Within MACE-MPA-0 (machine-learned potential), CdZnO2 (space group R3m) is found to have a V/N of 14.6 A^3/atom.
GaIn5Se6 (space group Cm, no. 8) was studied in PBE+D3(BJ), where its reciprocal of the direction-averaged inverse hole effective mass equals 0.109 m0.